When a (010)-oriented surface of CaGe (space group #63) (Ca termination above Ge) is calculated with r²SCAN, the work function is 1.99 eV.

We ran r2SCAN+rVV10 with HSE06 band edges on La vacancy in La3CuGeSe7 (space group P63) (remark: further charges may be stable) and found that its ZPL (e⁻ capture at q = -2) is 1.09 eV, its E_rel (e⁻ capture at q = -2) is 0.23 eV, its average phonon energy for electron capture in charge state -2 is 18 meV, its Huang–Rhys factor (lower bound) for electron capture in the -2 charge state is 12.7, its configuration-coordinate crossing-point barrier for electron capture by the -2 charge state is 0.82 eV and its emission peak energy for radiative electron capture in charge state -2 is 0.86 eV.

When a (10-10)-oriented surface of MnInO3 (space group #194) (MnO2 termination above In2O2) is calculated with r2SCAN+U, the surface energy σ is 0.98 J m⁻².

When the point defect Se_Zn in MgZnSe2 (space group #26) is calculated with r2SCAN+rVV10 with HSE06 band edges (remark: further charges may be stable), the ZPL for capture of a valence-band hole (initial charge state -2) is 1.75 eV, the Franck–Condon shift for hole capture at charge -2 is 0.42 eV, the average phonon energy for hole capture in charge state -2 is 20 meV, the classical hole capture barrier from the configuration coordinate diagram (initial charge -2) is 1.05 eV, the emission maximum assuming radiative hole capture by a center of charge -2 is 1.33 eV and the free-to-bound emission linewidth at 300 K (hole capture in charge state -2) is 0.36 eV.